Calculated properties

r2SCAN meta-GGA predicts that HfZr2Ni3PdAs4 (Pm) has a states at the Fermi level per eV per atom of its element (Hf 5d) of 0.19, a states at the Fermi level per eV per atom of its element (Zr 4d) of 0.21, a states at the Fermi level per eV per atom of its element (Ni 3d) of 0.17, a states at the Fermi level per eV per atom of its element (Pd 4d) of 0.067, a states at the Fermi level per eV per atom of its element (As 4s) of 0.005 and a states at the Fermi level per eV per atom of its element (As 4p) of 0.068.
r2SCAN+U predicts that KInPuCl5 (P-1, triclinic) has an electrons per atom (filled shells, K 3p) of 6.0, a band centre from the valence band top (filled shells, K 3p) of -12.80 eV, an electrons per atom (filled shells, In 5s) of 1.9, a band centre from the valence band top (filled shells, In 5s) of -2.18 eV, an electrons per atom (filled shells, In 5p) of 0.7 and an electrons per atom (filled shells, Pu 6d) of 1.8.
r2SCAN meta-GGA predicts that LaMg2Ni2 (C2/m, monoclinic) has a volume of 20.4 Å³/atom.
r2SCAN+rVV10 gives MgHF3 (P21/m, monoclinic) an electrons per atom (filled shells, H 1s) of 0.3, a band centre from the valence band top (filled shells, H 1s) of -5.55 eV, an electrons per atom (filled shells, F 2p) of 5.8 and a band centre from the valence band top (filled shells, F 2p) of -1.60 eV.
r2SCAN meta-GGA predicts that Nb2RuPd (P4/mmm, tetragonal) has an energy of formation of -0.23 eV/atom.
r2SCAN+rVV10 predicts that Cl (Cmce, orthorhombic) has a mean Bader charge (Cl) of 0.00 e.
r2SCAN meta-GGA gives LiUO2(BO3) (P21/c, monoclinic) a field gradient Vzz (Li) of 0.066 ×10²¹ V/m², a field gradient's asymmetry (Li) of 0.97, a quadrupole coupling size (Li) of 0.063 MHz, a highest NQR line (Li) of 0.036 MHz, a field gradient Vzz (U) of 95.1 ×10²¹ V/m² and a field gradient's asymmetry (U) of 0.23.
r2SCAN+rVV10 gives C10H13NO5 (P-1, triclinic) an electrons per atom (filled shells, N 2p) of 3.9 and a band centre from the valence band top (filled shells, N 2p) of -7.24 eV.
r2SCAN meta-GGA predicts that RhPd4Cu5 (P4/mmm, tetragonal) has a permittivity at 633 nm (ε1) of -8.2 and a permittivity at 633 nm (ε2) of 21.
r2SCAN+U gives MnPuF6 (Fm-3m, cubic) a distance to the next valence band of its spin of 0.51 eV.
r2SCAN meta-GGA predicts that Ba2RhIn (Amm2, orthorhombic) has an energy of formation of -0.37 eV/atom.
r2SCAN meta-GGA predicts that ZrPdPt (Cmcm) has a states at the Fermi level per eV per atom of its element (Zr 4d) of 0.78, a states at the Fermi level per eV per atom of its element (Pd 4d) of 0.26 and a states at the Fermi level per eV per atom of its element (Pt 5d) of 0.15.
r2SCAN+rVV10 gives C14H20N2S2 (P21/c, monoclinic) a volume of 9.0 Å³/atom.
r2SCAN meta-GGA gives Mg8InSn4 (Pm-3m, cubic) a mean Bader charge (Mg) of 1.49 e, a mean Bader charge (In) of -1.04 e and a mean Bader charge (Sn) of -2.71 e.
r2SCAN meta-GGA gives Hf2Zr3Cu3 (Immm, orthorhombic) an electrons per atom (filled shells, Hf 5d) of 3.1, a band centre from the Fermi level (filled shells, Hf 5d) of -1.85 eV, an electrons per atom (filled shells, Zr 4d) of 3.2, a band centre from the Fermi level (filled shells, Zr 4d) of -1.88 eV, an electrons per atom (filled shells, Cu 3d) of 9.6 and a band centre from the Fermi level (filled shells, Cu 3d) of -3.38 eV.
r2SCAN+U predicts that FeInF5 (Immm, orthorhombic) has a net moment of 0.00 μB/atom.
r2SCAN meta-GGA gives Pt3AgZn4 (Pmmm, orthorhombic) a states at the Fermi level of 0.25 per eV per atom.
r2SCAN meta-GGA gives SrPtZn (P63/mmc, hexagonal) a shear modulus of 25.7 GPa, a Young's modulus of 68.2 GPa, a Poisson ratio of 0.33, a density of 8.20 g/cm³, a hydrostatic bulk modulus of 59.6 GPa and a universal anisotropy index of 0.42.
r2SCAN meta-GGA predicts that Y3Ni2Pd (P4/mmm) has an energy of formation of -0.50 eV/atom.
r2SCAN meta-GGA gives Ca2CuAg (Amm2, orthorhombic) a volume of 25.3 Å³/atom.
r2SCAN meta-GGA gives Ta4MnSi3 (I4/mcm) a net moment of 0.00 μB/atom.
r2SCAN meta-GGA gives Ba5Si3F (I4/mcm, tetragonal) a volume of 33.1 Å³/atom.
r2SCAN+rVV10 predicts that Tl5IF4 (C2/m) has an electron mass (at 15° from [101]) of 0.28 m_e, an electron mass (along b) of 0.31 m_e and an electron mass (at 4° from [10−1]) of 0.38 m_e.
r2SCAN+rVV10 predicts that C5H18B9N (P-1, triclinic) has a calculated band gap of 2.95 eV.
r2SCAN+rVV10 gives NiInTe2 (I-42d, tetragonal) a resistivity times mean free path along worst axis of 32.1 ×10⁻¹⁶ Ω m² and a spin polarisation of current of 0.0 %.
r2SCAN meta-GGA predicts that La2Rh3Cu (R-3m) has a volume of 18.4 Å³/atom.
r2SCAN meta-GGA gives Hf2Zn2In (Cmmm) a unscreened plasma energy of free electrons of 3.69 eV, a least unscreened plasma energy over polarisations of 3.31 eV, a lowest plasmon of 15.62 eV, a sunlight absorbed by an opaque piece of 46 %, a daylight through a 10 nm film of 23 % and a width of hyperbolic range of 0.00 eV.
r2SCAN+rVV10 gives recoil-free γ-ray resonance absorption by tin-119 in SrSnSe2 (Pmc21, orthorhombic) an isomer shift against CaSnO3 or SnO2 (Sn) of 3.06 mm/s, a quadrupole splitting (Sn) of 1.51 mm/s, a field gradient Vzz (Sn) of -18.1 ×10²¹ V/m² and a field gradient's asymmetry (Sn) of 0.12.
r2SCAN shifted to the HSE06 gap gives NaVWO6 (Cm, monoclinic) an onset of direct absorption at 1 per μm of 4.50 eV, a calculated onset above band gap of 0.01 eV, an onset of direct absorption at 10 per μm of 5.07 eV, a direct absorption at 589 nm of 0.00 per μm and an efficiency of an ideal solar cell 0.5 μm thick by direct absorption of 0.0 %.
r2SCAN shifted to the HSE06 gap predicts that Na2CaHfO4 (P2/m, monoclinic) has an onset of direct absorption at 1 per μm of 5.68 eV, a calculated onset above band gap of 0.34 eV, an onset of direct absorption at 10 per μm of 6.49 eV, a direct absorption at 589 nm of 0.00 per μm and an efficiency of an ideal solar cell 0.5 μm thick by direct absorption of 0.0 %.
r2SCAN+U gives BaPuTi2O6 (P4/mmm, tetragonal) an electrons per atom (filled shells, Ti 3d) of 2.0, a band centre from the Fermi level (filled shells, Ti 3d) of -5.45 eV, an electrons per atom (filled shells, O 2p) of 5.0 and a band centre from the Fermi level (filled shells, O 2p) of -5.47 eV.
r2SCAN meta-GGA gives PdAu6Zn (I4/mmm) a resistivity times mean free path along worst axis of 10.2 ×10⁻¹⁶ Ω m².